DFT results

Crystal  Space group  Case  Functional  Remark  Result
rhombohedral NbTaAg2O6  R-3, #148  1 + 1 superlattice  r2SCAN  -  volumetric mass density 8.011 g cm⁻³; avg. NN distance r_NN 2.080 angstrom; unit-cell edge length a 5.522 angstrom; lattice constant c 13.79 angstrom; mean Ta–neighbor distance (6 nearest neighbors) 1.993 angstrom; mean Nb–neighbor distance (6 nearest neighbors) 1.993 angstrom
tetragonal Mo3Nb  P4/mmm, #123  -  PBE  -  calculated energy gap 0.00 eV
monoclinic ordered CdS0.5Se0.5  C2/m, #12  -  PET-OMat-S (machine-learned potential)  -  E_form -0.49 eV atom⁻¹
SnS2  -  2D sheet, two layers, parallel, S over Sn  HSE06  -  calculated direct band gap 2.429 eV
trigonal InSc2N3  P3m1, #156  -  HSEsol  -  calculated energy gap 2.68 eV
hexagonal BiTeF  P6_3mc, #186  -  r2SCAN  -  reciprocal of the direction-averaged inverse hole effective mass 0.538 mₑ
Cu2AgIn  P4/mmm  -  PET-MAD-S 1.6 (machine-learned potential)  -  B_0 103 GPa
orthorhombic PbSnGeSi  Pmm2, #25  1 + 1 superlattice  SCAN  doubtful: it includes the strain energy of another functional's geometry  E_form 0.24 eV atom⁻¹
tetragonal ordered MgSe0.5S0.5  P4/mmm, #123  1 + 1 superlattice  PBE0@PBE  -  calculated energy gap 3.77 eV
Mg4SiGe  P4/nmm  2 + 2 superlattice  PBE  doubtful: the gap is so narrow that the bands may be inverted  electron effective mass 0.22 mₑ
Bi2Se2Te  -  sheet, two layers, turned 180°, Se over Te  r2SCAN+D3(BJ)  -  binding energy per unit area between the two layers 0.309 J m-2
C38-type AlMnGe  -  -  rSCAN  doubtful: it includes the strain energy of another functional's geometry  E_form -0.21 eV atom⁻¹